Crystal, Space group, Case, Functional, Magnetic moment [μB/atom]
Mn4S3Se, P3m1, on the lattice of Cd4S3Se, r²SCAN, 2.50